First-principles data

Compound, Case, Theory, Remark, ¹⁷O QCC (C_Q) [MHz]
amorphous indium gallium zinc oxide with an atomic ratio of In:Ga:Zn = 1:3:6, "O atom (bonded to 4 Zn at 1.96 to 2.04 Å), defect-free, melt-quenched sample 5", LAK on r²SCAN geometries, such values missed their lab check; a learned potential made the glass, -2.18
a-InGaO (In:Ga = 1:5), "O atom (bonded to 1 In and 2 Ga; 3.93 Å from the defect) at an O vacancy (charge +2; the missing O was bonded to 3 Ga; nearest metals Ga at 2.2 Å, Ga at 2.3 Å, Ga at 2.3 Å, Ga at 3.4 Å and In at 3.4 Å)", LAK on r²SCAN geometries, such values missed their lab check; a learned potential made the glass, 4.44